HSE06-D3(BJ)//r2SCAN+rVV10 with a CCSD(T) cluster correction gives the etch step (*NH)Si(CH3)3 + HF(g) → *NH2 + SiF(CH3)3(g) (HF breaking the last Si-N back bond) on α-cristobalite SiO2(101) surface with 4.9 single silanols/nm² (simulation cell of 1.63 nm²) (remark: not checked against measurements) a ΔE_rxn with reactants and products at infinite separation of -0.58 eV, a relative energy of the adsorbed product state (separated reactants = 0) of -1.11 eV and a desorption energy E_des of the volatile product of 0.53 eV.
optB88-vdW//rev-vdW-DF2 predicts that the reaction NHNH* → 2 NH* on Ir(100) (remark: not checked against measurements) has an energy of reaction with all species adsorbed separately of -0.51 eV.
RPBE//rev-vdW-DF2 predicts that the reaction Ni(CH3CH(CH2)CH3)Cl* → Ni(CH3C(CH2)CH3)Cl* + H* on Al-terminated Ni2Al3(10-11) (remark: this method puts whole depositions too far uphill) has an energy of reaction with all species adsorbed separately of -0.13 eV.
optB88-vdW//rev-vdW-DF2 gives the reaction SiH3CH3* → CH3* + SiH3* on Si-terminated MnP-type RhSi(011) (axes b < a < c) precovered with 4.4 CH2CHCH2 per nm² (in-plane cell area 1.58 nm²) (remark: not checked against measurements; the layer rearranges into a higher form than its reference, and a lower one may exist) an energy of reaction with all species adsorbed separately of -0.07 eV.
optB88-vdW//rev-vdW-DF2 gives the reaction of adsorbed Al(CH3) with adsorbed H to form adsorbed Al and adsorbed CH4 on Rh(100) (remark: this method puts whole depositions too far uphill) an energy of reaction with all species adsorbed separately of 0.31 eV.
HSE06-D3(BJ)//r2SCAN+rVV10 gives the reaction O-H* + SiH2Cl2 → O-SiH2Cl* + HCl (first ligand exchange) on hydroxylated anatase-phase TiO2 (001), terminal OH site density 4.7 per nm² (A = 1.28 nm² per surface cell) (remark: not checked against measurements) a reaction energy for the lowest-energy site found, between separated reactants and separated products of -0.39 eV.
r2SCAN+rVV10 gives the reaction Si-Si + HCl → Si-Cl + H-Si of one molecule with one Si-Si bond in silicon (amorphous, hydrogenated, 10 at.% H, cell formula H12Si108) (one typical site, d(Si–Si) = 2.37 Å, attacked Si bound to 4 Si, leaving Si to 4 Si, ∠(attacked–leaving–neighbor) = 90°, 96°, 116°) (remark: this method missed its lab check on reaction energies; a learned potential made the glass; some cells of the glass have a lower form; the molecule splits at another bond first) an overall reaction energy from the free gas molecule and guest-free glass to the product (negative if downhill) of 1.08 eV.
RPBE//rev-vdW-DF2 predicts that the reaction H2* + I* → HI* + H* on Si-terminated HfSi(210) (axes b < c < a) (remark: not checked against measurements) has an energy of reaction with all species adsorbed separately of 1.27 eV.
HSE06-D3(BJ)//r2SCAN+rVV10 with a ωB97M-V cluster correction gives the etch step (*Si)2(*SiH)Si(NH2) + HBr(g) → (*Si)2(*SiH)SiBr + NH3(g) (HBr replacing NH2) on Si(100)-(2×1), with one NH2 and one H on each dimer, and every NH2 on the same side of the row (1.18 nm² cell) (remark: not checked against measurements) a ΔE_rxn with reactants and products at infinite separation of -0.82 eV, a relative energy of the adsorbed product state (separated reactants = 0) of -1.06 eV and a desorption energy E_des of the volatile product of 0.24 eV.
rev-vdW-DF2//r2SCAN+rVV10 predicts that the ligand transfer F* + AlCl(CH3)2 → Cl* + AlF(CH3)2, which hands Cl to a top Ni atom (originally bonded to 5 F) on (110)-oriented NiF2 surface (surface area of 1.20 nm² per cell) (remark: not checked against measurements; the ligand ends on another atom) has a ΔE (separated reactants → separated products) of -0.70 eV.
RPBE//r2SCAN+rVV10 predicts that the reaction SiH3* → SiH2* + H* (decomposition of an adsorbed fragment; the group's H moves to a surface C atom that is bonded to its site) at the two atoms of one dimer (C-SiH3 and bare C) on diamond(001) (2×1), H-covered apart from the site (A = 1.01 nm² per surface cell) (remark: not checked against measurements) has a reaction energy ΔE of -0.58 eV.
r2SCAN+rVV10 predicts that the reaction Ti-O + NH3 → Ti-NH2 + H-O of one molecule with one Ti-O bond in non-crystalline SrTiO3 (at one 1.92 Å bond picked as typical, with the attacked Ti bonded to 5 O, and the leaving O to 3 Ti and 2 Sr at angles of 84°, 92°, 102° and 114° to the bond) (remark: this method missed its lab check on reaction energies; a learned potential made the glass; other bonds change too; the search is unsure in glasses with a metal; the attacked bond doesn't fully break) has an overall reaction energy from the free gas molecule and guest-free glass to the product (negative if downhill) of 1.16 eV.
RPBE//rev-vdW-DF2 gives the reaction H2O* + O* → 2 OH* on Al-terminated D023-ZrAl3(110) (remark: not checked against measurements) an energy of reaction with all species adsorbed separately of -0.93 eV.
optB88-vdW//rev-vdW-DF2 predicts that the surface reaction H2O(ads) + Cl(ads) → HCl(ads) + OH(ads) on Al/Ru-terminated RuAl(110) (remark: not checked against measurements) has an energy of reaction with all species adsorbed separately of 0.68 eV.
r2SCAN+rVV10//rev-vdW-DF2 predicts that the reaction Ta(NH3)(Cp)* → Ta(NH3)* + (Cp)* on N-terminated ε-TaN(10-11) (remark: this method puts whole depositions too far uphill) has an energy of reaction with all species adsorbed separately of 0.82 eV.
optB88-vdW//rev-vdW-DF2 gives SiH4* → SiH3* + H* on F-precovered, Si-terminated tetragonal WSi2(112) (16.9 F/nm²) (in-plane cell area 1.24 nm²) (remark: not checked against measurements; the surface itself rearranges; the layer rearranges into a lower form than its reference; the layer rearranges into a higher form than its reference, and a lower one may exist; the layer has a lower arrangement that the search missed; may include a further rebuilding of the surface) an energy of reaction with all species adsorbed separately of 0.30 eV.